Calculated properties

crystal & symmetry & method & E_mix (ref. Be2Cd2STe3 and Be2Zn2STe3, both Pmm2) [meV atom⁻¹] \\
\hline
Be4ZnCd3S2Te6 & Fmm2, No. 42 & HSE06 & 2.419 \\